SrSiO3 [Pm-3m], neutral F interstitial, 40-atom cell, from the pure elements by HSE06 (remark: doubtful: it includes the strain energy of another functional's geometry) => E_f 3.54 eV
MnRu2As [P4/mmm, no. 123], neutral H interstitial defect (H_i), 32-atom cell, from the pure elements by BEEF-vdW (remark: doubtful: it includes the strain energy of another functional's geometry) => E_f 0.94 eV
Sn3Ge3Si [Cm, no. 8], neutral H interstitial defect (H_i), 42-atom cell, from the pure elements by r2SCAN => E_f 0.86 eV
Ba5Sn2Bi [I4/mcm, no. 140], neutral Bi monovacancy (V_Bi), 32-atom cell, from the pure elements by PET-MAD-S 1.6 (machine-learned potential) => E_f 3.58 eV
Ta2AgAl3 [P6_3/mmc, no. 194], neutral Ag-on-Ta antisite (Ag_Ta), 36-atom cell, from the pure elements by r2SCAN+SOC (remark: doubtful: it includes the strain energy of another functional's geometry) => E_f 2.25 eV
In7AlAs3Sb5 [P3m1], neutral Al interstitial, 48-atom cell, from the pure elements by SG4 (remark: doubtful) => E_f 1.26 eV
InGaAl2N4 [Amm2, no. 38], neutral In monovacancy (V_In), 32-atom cell, from the pure elements by PBEsol => E_f 5.91 eV
MgPbSn4Se6 [P2/m, no. 10], neutral Se monovacancy (V_Se) (site 3 of 4), 24-atom cell, from the pure elements by WC (remark: doubtful: it includes the strain energy of another functional's geometry) => E_f 2.41 eV
Co2AgCu2Al5 [Cm, no. 8], neutral interstitial Cu (Cu_i), 30-atom cell, from the pure elements by TM (remark: doubtful: it includes the strain energy of another functional's geometry) => E_f -0.30 eV
WPdNi2Ge2 [P4mm, no. 99], neutral B interstitial defect (B_i), 24-atom cell, from the pure elements by PBEsol => E_f 0.82 eV
ZrAgZnSn [Pmmm, no. 47], neutral Zr-on-Zn antisite (Zr_Zn), 32-atom cell, from the pure elements by PBEsol => E_f 0.26 eV
Cd5ZnSTe5 [P3m1, no. 156], neutral Cd monovacancy (V_Cd) (site 3 of 5), 36-atom cell, from the pure elements by r2SCAN => E_f 2.94 eV